rhombohedral Pb$_{5}$C$_{4}$Ge [No. 160]; rVV10; D(E) averaged from about 0.2 eV below to about 0.2 eV above E$_{F}$: 0.201 states/eV per atom
cubic ThDy [No. 221]; DFT-PBEsol (remark: not the ground state); D(E) averaged from about 0.2 eV below to about 0.2 eV above E$_{F}$: 4.043 states/eV per atom; average Fermi velocity: 1.492 10⁵ m/s; spin polarization near the Fermi level: -64.91 %; c$_{11}$: 4.63 GPa; c$_{12}$: 62.45 GPa; c$_{44}$: 48.57 GPa
cubic Ga$_{4}$P$_{3}$N [No. 215]; DFT-PBE (remark: doubtful); D(E) averaged from about 0.2 eV below to about 0.2 eV above E$_{F}$: 0.023 states/eV per atom
hexagonal Sc$_{2}$AgTiN$_{4}$ [No. 187], -0.5% isotropic strain within the (0001) plane; DFT-PBE; D(E) averaged from about 0.2 eV below to about 0.2 eV above E$_{F}$: 0.176 states/eV per atom; strain energy per atom: 0.646 meV/atom; mean in-plane stress (negative in compression): -1.559 GPa
Ni2Al3 [P-3m1], on the lattice of Pt2Al3; DFT-PBE; D(E) averaged from about 0.2 eV below to about 0.2 eV above E$_{F}$: 0.305 states/eV per atom; free-carrier plasma energy averaged over all directions: 4.922 eV; basal-plane Drude plasma energy ħω_p: 5.230 eV; c-axis Drude plasma frequency: 4.239 eV; directionally averaged resistivity–mean free path product: 14.96 10⁻¹⁶ Ω m²; basal-plane ρλ: 13.34 10⁻¹⁶ Ω m²
monoclinic TaTi$_{2}$Se$_{6}$ [No. 12]; rVV10; D(E) averaged from about 0.2 eV below to about 0.2 eV above E$_{F}$: 0.481 states/eV per atom
B2 ScAl [No. 221], -0.5% isotropic strain within the (001) plane; DFT-PBEsol; D(E) averaged from about 0.2 eV below to about 0.2 eV above E$_{F}$: 0.407 states/eV per atom; average Fermi velocity: 4.497 10⁵ m/s; strain energy per atom: 0.182 meV/atom; mean in-plane stress (negative in compression): -0.297 GPa
tetragonal ZnGeTe$_{2}$ [No. 123], in the unit cell of ZnCdTe$_{2}$; DFT-PBE; D(E) averaged from about 0.2 eV below to about 0.2 eV above E$_{F}$: 0.269 states/eV per atom; average Fermi velocity: 5.243 10⁵ m/s